crystal; symmetry; system; theory; result
SiGe; Pmma; under 2 GPa pressure; Tersoff (force field); volume 20.8 Å^3/atom
Zr3S4Se2; C2/m; -; rev-vdW-DF2; enthalpy of formation -1.63 eV atom⁻¹
Ti₂AlSiGe; Imm2; -; DFT (PBEsol); K0 134 GPa
RhNi2Sn; P4/mmm; -; MACE-MPA-0 (machine-learned potential); "G_Hill 76.77 GPa; E_VRH 201.1 GPa; elastic stiffness constant C11 252.1 GPa; elastic stiffness constant C12 154.2 GPa; elastic stiffness constant C13 134.1 GPa; elastic stiffness constant C33 239.7 GPa"
Zr2Ti2SnSb; I4mm; -; PET-OMAD-S (machine-learned potential); "elastic stiffness constant C44 43.74 GPa; Poisson's ratio (Voigt–Reuss–Hill average) 0.344; polycrystalline longitudinal elastic wave velocity vl 4.729 km/s; shear sound speed (polycrystalline) 2.304 km/s; ΘD (elastic) 283.2 K"
Hg₂ZnSeTe₂; Imm2; -; SOGGA11; volume 33.7 Å^3/atom
CuGa₃P₂Se₂; P4̄m2; -; HSE06 hybrid DFT; calculated lowest direct band-gap energy E_dir 1.544 eV
MgScPdSn; F-43m; -; BLYP; density of electronic states g(E) within roughly 0.2 eV on either side of the Fermi level 0.428 states/eV per atom